bare Mo(110), reaction benzaldehyde → C7H5O* + H* (by C-H scission), 1.12 nm² cell by r²SCAN+rVV10 (remark: not checked against measurements) → annealed-surface reaction energy, separated reactants to adsorbed products -4.93 eV